tolovkite (IrSbS) (P213), (100) surface
functional: DFT-r2SCAN
surface energy γ: 1.2 J/m^2